DD-PBE0 on HSE06 geometries run on diamond cubic Si (No. 227), Cl–S complex (Cl_{i}–S_{Si}), charge 0, spin 1/2, about Cs symmetry, nucleus: Si with 3 Si at 2.30 to 2.31 Å, with the most spin finished: net unpaired spin inside the atomic Voronoi polyhedron = 0.383 electrons